Computed values

Ag2AuIn [P4/mmm] by PET-OMat-S (machine-learned potential) => ΔH_f -0.1 eV per atom
Ga3AlSb3N [Pmm2] by HSE06 => ΔH_f -0.1 eV per atom
FrRbSe2S2 [C2/m] by PBEsol => ΔH_f -0.6 eV per atom
TaNb3CN3 [P3m1] by HSE06 => ΔH_f -0.6 eV per atom
SrPbCdO2Br2 [Cm] by HSE06 => ΔH_f -1.7 eV per atom
ZrCrN [P4/nmm] by RPA@r²SCAN => ΔH_f -1.2 eV per atom
Y5Ag [P4/mmm] by SevenNet-0 (machine-learned potential) => ΔH_f -0.1 eV per atom
Al4BAs3Sb2 [Cm] by PET-OMat-S (machine-learned potential) => ΔH_f -0.2 eV per atom
YInOSe2 [P4/nmm] by HSE06 => ΔH_f -1.9 eV per atom
Sr2Sc2O5 [C2/m] by PBEsol => ΔH_f -3.2 eV per atom
BaAgAu2Ga [I-4m2] by r²SCAN => ΔH_f -0.5 eV per atom
HfZr2S3Se3 [P3m1] by r²SCAN+rVV10 => ΔH_f -1.7 eV per atom